{"compound": "adsorbate-free TiN(100) paired with non-crystalline SiO2 bearing 4.1 OH per square nanometre", "system": "initial uptake of tricarbonyl(trimethylenemethane)ruthenium after the inhibitor benzenethiol (100 Pa; a full layer wherever it stays), 10 Pa precursor partial pressure", "method": "transition-state theory on rev-vdW-DF2//r2SCAN+rVV10 (no better than guessing on published processes)", "remark": "this method missed its lab check on sticking probabilities; first steps on ideal surfaces, not a film's selectivity; one patch of a glass that a learned potential made; the limits are for a further step that takes 1 s or no time; the reference surface relaxed to a lower form; the slab has a lower form; this approach missed its lab check on selectivity; uptake on TiN(100) is rough", "lower-bound estimate of the decadic logarithm of the uptake-rate ratio of TiN(100) to SiO2 at 150 °C": -11.0, "lower-bound estimate of the decadic logarithm of the uptake-rate ratio of TiN(100) to SiO2 at 250 °C": -9.3, "lower-bound estimate of the decadic logarithm of the uptake-rate ratio of TiN(100) to SiO2 at 350 °C": -7.9, "upper bound of the log10 uptake-rate ratio of TiN(100) to SiO2 at 150 °C": -7.1, "upper bound of the log10 uptake-rate ratio of TiN(100) to SiO2 at 250 °C": -3.8, "upper bound of the log10 uptake-rate ratio of TiN(100) to SiO2 at 350 °C": -1.2}